formula	system	theory	d$_{min}$(S_ads-Hf_surf) [Å]	shortest donor-H-to-acceptor distance in S-H···O hydrogen bonds from the adsorbate [Å]	largest adsorption-induced change in S-H bond length [Å]
PhSH adsorbed on hydroxylated monoclinic HfO2(-111), with 2.3 terminal OH and 2.3 bridging OH per nm²	coverage 0.76 per nm², intact	r2SCAN+rVV10	2.88	1.74	0.049